First-principles data

According to r2SCAN with independent particles and HSE06's gap, tetragonal CaO3Ti perovskite (gap: HSE06, wavelength: 589, thickness: 500) has a spread of the onset of absorption between polarisations of 0.07 eV, an absorption coefficient at 589 nm of 0.00 per μm, a limiting solar efficiency of a film 500 nm thick of 0.0 %, an electronic permittivity by independent particles of 4.97 and a Abbe number of 19.3. Measurements on CaO3Ti (Pnma) find an electronic permittivity of 6 (300 K).
According to DFT (LDA), a B3Cr2(170) slab in Cmcm, No. 63 (without spin polarization) has a work function of 5.3 eV.
At the r2SCAN+rVV10 level, Sb3Sc5Te2 in Immm, No. 71 shows a density of 5.57 g/cm³, an energy above competing phases of 30 meV/atom, a cohesive energy of 4.68 eV/atom and a states at Fermi level of 0.42 per eV per atom.
According to DFT-r2SCAN, an ordered Mg0.4Cd0.2Zn0.4Se(10-2) slab in C2, No. 5 has a surface energy of 0.5 J/m2.
According to DFT-r2SCAN, InO in I4/mmm has a net magnetic moment of 0.0 μB/atom.
At the DFT-r2SCAN level, AsInTeZn in R3m, No. 160 shows a density of 5.56 g/cm³, an energy above competing phases of 10 meV/atom and a cohesive energy of 2.72 eV/atom.
According to DFT-HSE06, ordered ZnSn0.5Ge0.5N2 in I-4, No. 82 has a calculated band gap of 2.0 eV.
According to DFT-PBEsol, FeRu2Si in Fm-3m, No. 225 has a bulk modulus of 266 GPa.
At the the Boltzmann equation for a metal (on r2SCAN's electron-phonon coupling, with PBEsol's spin-orbit correction) level, ordered Hf0.25Zr0.75N in R-3m, No. 166 shows a mean free path of electrons at 300 K in r2SCAN, with any correction for spin-orbit coupling of 4.6 nm, a phonon-limited resistivity at 300 K in r2SCAN, with any correction for spin-orbit coupling of 17.46 μΩ cm, a resistivity at 300 K of a square wire 8 nm wide in r2SCAN, with any correction for spin-orbit coupling of 25.6 μΩ cm, a Drude lifetime of the electrons at 300 K in r2SCAN, with any correction for spin-orbit coupling of 4.4 fs, a ratio of the highest to the lowest resistivity by direction of 1.14 and a phonon-limited resistivity at 300 K along the best direction of 16.77 μΩ cm.
According to DFT-r2SCAN, Hf5N6Nb in C2/m, No. 12 has a contrast of the reflectance between polarisations at 555 nm of 5 points.
At the Meep, on r2SCAN with the gap of HSE06 level, Cu2GaAlSe4 in I-4 shows a wire-grid extinction ratio at 193 nm of 33.8 dB and a wire-grid transmittance at 193 nm of 25 %.
According to DFT-r2SCAN, AlCu7 in Fm-3m, No. 225 has a calculated band gap of 0.0 eV.